Calculated properties

According to PET-OMat-S (machine-learned potential), neutral H_i in ordered Ga0.5Al0.5Sb [C222, no. 21] (24-atom host supercell, chemical potentials taken from the elemental phases) has an E_form of 1.07 eV.

At the BEEF-vdW level, neutral Va_Si (site 5 of 6) in Si11C [P-4m2, no. 115] (48-site supercell, μ_Si at the Si-rich limit) (remark: doubtful: it includes the strain energy of another functional's geometry) shows an E_form of 3.12 eV.

According to r2SCAN+D3(BJ)-ATM, a neutral As-on-C antisite (next to 6 Nb) in ZrNbCAs [P-3m1] (32-atom cell, from the pure elements) has an E_form of 1.63 eV.

According to BLYP, a neutral O vacancy (5-fold site) in NaSr2Ta3O9 [P-3m1] (30-atom cell, from the pure elements) (remark: doubtful: it includes the strain energy of another functional's geometry) has an E_form of 6.35 eV.

At the SOGGA level, a neutral Ru vacancy (site 1 of 3) in TiRu5Al4 [P4/mmm] (40-atom cell, from the pure elements) (remark: doubtful: it includes the strain energy of another functional's geometry) shows an E_form of 1.52 eV.

At the PBEsol level, neutral Si_Cu in CuErSi [P63/mmc, no. 194] (24-atom host supercell, chemical potentials taken from the elemental phases) shows an E_form of -0.31 eV.

According to LDA, neutral Va_Ga in ordered In0.25Ga0.25Al0.5N [Amm2, no. 38] (32-atom host supercell, chemical potentials taken from the elemental phases) (remark: doubtful: it includes the strain energy of another functional's geometry) has an E_form of 7.36 eV.

At the PBEsol level, neutral Va_S in ordered Cd0.5Hg0.5S [I-42d, no. 122] (32-atom host supercell, chemical potentials taken from the elemental phases) shows an E_form of 1.85 eV.

According to PET-OMat-S (machine-learned potential), neutral Va_Ge (site 2 of 2) in PtMo12Ge3 [Pmmm, no. 47] (32-atom host supercell, chemical potentials taken from the elemental phases) has an E_form of 3.29 eV.

According to BLYP+D3(BJ), neutral As_i in ordered Cs0.5K0.5ZnAs [P-3m1, no. 164] (24-atom host supercell, chemical potentials taken from the elemental phases) (remark: doubtful: it includes the strain energy of another functional's geometry) has an E_form of 1.25 eV.

According to r2SCAN, neutral Va_Au (site 3 of 7) in Au13Pd3 [Amm2, no. 38] (32-site supercell, μ_Pd at the Pd-rich limit) has an E_form of 0.73 eV.

At the PET-MAD-S 1.6 (machine-learned potential) level, neutral Nb_Al in AlPd2Nb [P4/mmm, no. 123] (32-atom host supercell, chemical potentials taken from the elemental phases) shows an E_form of 2.35 eV.

At the PET-OMat-S (machine-learned potential) level, a neutral Cr-on-Ir antisite (site 1 of 5) in CrIr5 [Amm2] (36-atom cell, Cr-rich) shows an E_form of -0.80 eV.

According to r2SCAN, neutral Va_Mg in AgPdZrMg [F-43m, no. 216] (32-atom host supercell, chemical potentials taken from the elemental phases) has an E_form of 2.29 eV.

At the vdW-DF2 level, a neutral O vacancy (site 4 of 4) in MgTiNb2O8 [C2] (24-atom cell, from the pure elements) shows an E_form of 5.33 eV.

At the vdW-DF-cx level, neutral Va_Se (site 1 of 3) in ZnCd5S3Se3 [R3, no. 146] (24-atom host supercell, chemical potentials taken from the elemental phases) shows an E_form of 2.43 eV.

According to HSE06, neutral B_i in Ti3SiCN [P-3m1, no. 164] (48-atom host supercell, chemical potentials taken from the elemental phases) (remark: doubtful: it includes the strain energy of another functional's geometry) has an E_form of 1.09 eV.

According to MACE-MPA-0 (machine-learned potential), a neutral N interstitial in Mg9In2Al [P4/mmm] (48-atom cell, from the pure elements) has an E_form of -0.87 eV.

According to PBEsol, neutral O_i in V4CaO8 [P1, no. 1] (26-atom host supercell, chemical potentials taken from the elemental phases) (remark: doubtful: the cells may differ in a second way, such as a distortion that only some of them made, so their differences needn't come from the stated change) has an E_form of -1.99 eV.

At the LDA level, neutral K_Ag in VAgK2S4 [C2/c, no. 15] (32-atom host supercell, chemical potentials taken from the elemental phases) (remark: doubtful: it includes the strain energy of another functional's geometry) shows an E_form of -1.48 eV.

At the SevenNet-l3i5 (machine-learned potential) level, a neutral Ir-on-La antisite in LaIrAl6 [P4/mmm] (32-atom cell, from the pure elements) shows an E_form of 2.89 eV.

According to HSE06, neutral Va_Cu in Cu2MgSr [P63/mmc, no. 194] (32-atom host supercell, chemical potentials taken from the elemental phases) (remark: doubtful: it includes the strain energy of another functional's geometry) has an E_form of 0.47 eV.

According to PBEsol, neutral Va_Ti (site 3 of 3) in Ti6HfSiC4 [P-6m2, no. 187] (48-atom host supercell, chemical potentials taken from the elemental phases) has an E_form of 7.82 eV.

At the HSE06 level, neutral Ne_i in SnPd2Se3 [P-3, no. 147] (36-atom host supercell, chemical potentials taken from the elemental phases) (remark: doubtful: it includes the strain energy of another functional's geometry) shows an E_form of 1.66 eV.